polar orthorhombic HfO2 (Pca21, No. 29), defect pair of nitrogen replacing oxygen and tantalum replacing hafnium, charge +1, spin 1/2, on the O site with 3 Hf at a mean 2.10 Å, about C1 symmetry, nucleus: Hf with 6 O at 2.03 to 2.24 Å and 1 N at 2.26 Å, 2.26 Å from the atom with the most spin
functional: PBEsol on HSE06 geometries
remark: hardly checked against measurements for such a metal; the electron may be partly the host's own; the isotropic part lacks core polarization
isotropic hyperfine coupling constant of ¹⁷⁷Hf: -14.6 MHz
¹⁷⁷Hf anisotropic hyperfine parameter b (A∥ = a + 2b): -0.20 MHz

HfZrO4 (Pc), F on O's site next to Y on Zr's site, polar orthorhombic phase, Hf and Zr in alternate (001) planes, charge -1, spin 1/2, on the O site with 1 Hf and 2 Zr at a mean 2.11 Å, about C1 symmetry, nucleus: Hf with 7 O at 2.06 to 2.23 Å, 3.39 Å from the atom with the most spin
functional: r²SCAN on HSE06 geometries
remark: hardly checked against measurements for such a metal; this charge is never the stable one; the isotropic part lacks core polarization
isotropic hyperfine coupling constant of ¹⁷⁷Hf: 21.9 MHz
¹⁷⁷Hf anisotropic hyperfine parameter b (A∥ = a + 2b): -0.82 MHz